With DFT (PBEsol), we obtain for O at the F position (2-fold site) in PdAgF₄ in C2/c (1 of 16 replaced) a substitutional energy of 1.08 eV.